Computed values

rubidium tungsten oxide (RbW2O6) (space group #227) was studied in DFT (PBEsol), where its density equals 6.630 g/cm³, its mean distance to the nearest neighbour equals 2.076 Å, its lattice constant a equals 10.32 Å and its mean distance from Rb to its 6 nearest neighbours equals 3.244 Å.

Within DFT (PBEsol), Li substituting for Cd (Li_{Cd}) in cadmium mercury sulfide (CdHg2S3) (space group #156) (substitution level 1/4) (remark: doubtful) is found to have a net spin moment of the cell of 0.101 μB and a largest spin moment on one atom of 0.009 μB.

Within r2SCAN+rVV10, a nanosheet of BiSbTe3 (space group #160) (3-layer stack) is found to have an electron effective mass of 0.11 electron masses.

The (010) surface of magnesium zinc oxide (MgZn3O4) (space group #38) (film 7.9 angstroms in thickness) was studied in DFT-LDA, where its electron affinity equals 6.0 eV.

Within DFT (PBEsol), the (100) surface of Cu3Al (space group Pmmn) (8.3 Å film) is found to have a density of states within about 0.2 eV of the Fermi level of 0.390 states/eV per atom.

Within DFT (PBEsol), the (001) surface of tetragonal germanium oxide (film 8.7 angstroms in thickness) is found to have a surface energy of 2.2 J/m².

CsRb3PbCl6 (space group R-3c) was studied in HSE06@PBE, where its theoretical band gap equals 5.2 eV.

Within GFN1-xTB (tight binding), a neutral Ge vacancy (V_{Ge}) (site 8 of 9) in tin germanide (SnGe9) (space group #8) (30 atoms/cell) is found to have a density of states within about 0.4 eV of the Fermi level of 0.292 states/eV per atom.

MgCo6Si5Ge (space group #187) was studied in DFT (PBEsol), where its formation energy equals -0.5 eV per atom.

The (110) surface of HfPtSi (space group Pnma) (6.7 Å film) was studied in r2SCAN meta-GGA, where its work function equals 4.1 eV.

intermetallic Ni2AuIn2 (space group #156) was studied in DFT (PBEsol), where its lowest optical phonon at the zone centre (negative if imaginary) equals 87.41 cm⁻¹.

Within r2SCAN meta-GGA, GeSi9 (space group #8) is found to have a formation energy of 0.0 eV per atom.